## Ga$_{2}$PSb (C2/m)
HISS results
density of states within about 0.2 eV of the Fermi level: 0.350 states/eV per atom
mean Fermi velocity: 10.30 10⁵ m/s

## TaNb$_{3}$C$_{2}$N$_{2}$ (11-20) surface (P-6m2), 4.5 Å thin film
optB88-vdW results
density of states within about 0.2 eV of the Fermi level: 0.713 states/eV per atom

## ScPd$_{4}$Au$_{5}$ (P-1)
r²SCAN+SOC results
density of states within about 0.2 eV of the Fermi level: 0.304 states/eV per atom

## Tc$_{2}$P$_{3}$ (100) surface (C2/m), 15.3 Å thin film
r²SCAN+SOC results
density of states within about 0.2 eV of the Fermi level: 0.397 states/eV per atom

## V$_{3}$Ru$_{4}$Zn (11-20) surface (R-3m), 4.2 Å thin film
hybrid DFT (HSE06) results
density of states within about 0.2 eV of the Fermi level: 0.634 states/eV per atom

## oP10-FeB$_{4}$ (010) surface, 10.5 Å thin film
DFT (LDA) results
density of states within about 0.2 eV of the Fermi level: 0.311 states/eV per atom

## Ti$_{5}$C$_{4}$O (010) surface (Immm), 8.5 Å thin film
DFT (PBEsol) results
density of states within about 0.2 eV of the Fermi level: 0.225 states/eV per atom

## IrNi$_{5}$ (10-10) surface (P-62m), 3.8 Å thin film
DFT (r2SCAN) results
density of states within about 0.2 eV of the Fermi level: 0.949 states/eV per atom
spin polarisation near the Fermi level: -45.58 %
largest spin moment on one atom: 0.923 μB

## BaScSi (100) surface (P4/nmm), 11.9 Å thin film
DFT (r2SCAN) results
density of states within about 0.2 eV of the Fermi level: 1.009 states/eV per atom

## Y6GaTe5 (C2/m), (010) surface, 19.2 Å film
DFT (PBEsol) results
density of states within about 0.2 eV of the Fermi level: 0.534 states/eV per atom

## Zr$_{2}$W$_{2}$C$_{3}$ (11-20) surface (R-3m), 6.3 Å thin film
DFT (r2SCAN) results
density of states within about 0.2 eV of the Fermi level: 0.501 states/eV per atom

## CaLaPd4Ga2 (P-6m2)
WC results
density of states within about 0.2 eV of the Fermi level: 0.503 states/eV per atom

## Ti$_{2}$Mo$_{2}$Ru (110) surface (I4/mmm), 6.5 Å thin film
rMS-RPBEl results
density of states within about 0.2 eV of the Fermi level: 0.852 states/eV per atom

## HfZr4C4 (I4/m), (100) surface, 11.1 Å film
r²SCAN+SOC results
density of states within about 0.2 eV of the Fermi level: 0.259 states/eV per atom

## Sr$_{2}$P (R-3m)
r²SCAN+SOC results
density of states within about 0.2 eV of the Fermi level: 0.446 states/eV per atom
mean Fermi velocity: 3.934 10⁵ m/s

## L21 Zr$_{2}$TiAl (110) surface, 9.5 Å thin film
HSEsol results
density of states within about 0.2 eV of the Fermi level: 0.647 states/eV per atom
spin polarisation near the Fermi level: -21.77 %
largest spin moment on one atom: 1.822 μB

## Sc$_{3}$C (11-20) surface (R-3m), 8.2 Å thin film
DFT (r2SCAN) results
density of states within about 0.2 eV of the Fermi level: 1.076 states/eV per atom

## Zr$_{2}$TaMoC$_{4}$ (11-20) surface (R3m), 6.4 Å thin film
DFT (PBEsol) results
density of states within about 0.2 eV of the Fermi level: 0.439 states/eV per atom

## Sc$_{3}$As$_{2}$ (010) surface (Pnma), 3.9 Å thin film
hybrid DFT (HSE06) results
density of states within about 0.2 eV of the Fermi level: 0.880 states/eV per atom

## RuBiAs (P21/c), (010) surface, 9.7 Å film
SG4 results
density of states within about 0.2 eV of the Fermi level: 0.475 states/eV per atom

## CoCu$_{4}$, (0001) slab, approximately 10 Å thick, {111} in cubic notation, with ruthenium replacing the outermost copper
DFT (r2SCAN) results
density of states within about 0.2 eV of the Fermi level: 0.907 states/eV per atom
spin polarisation near the Fermi level: -7.93 %
largest spin moment on one atom: 1.935 μB

## CoNi3Cu2 (P4mm), (110) surface, 5.2 Å film
DFT (PBEsol) results
remark: doubtful
density of states within about 0.2 eV of the Fermi level: 1.401 states/eV per atom
spin polarisation near the Fermi level: -73.60 %

## TaMoS$_{4}$ (Pc), atomically thin sheet, N = 2 layers
HSE06+D3(BJ) results
density of states within about 0.2 eV of the Fermi level: 0.338 states/eV per atom

## InAlAsSb (100) surface (Pmmn), 17.5 Å thin film
HISS results
remark: doubtful
density of states within about 0.2 eV of the Fermi level: 0.296 states/eV per atom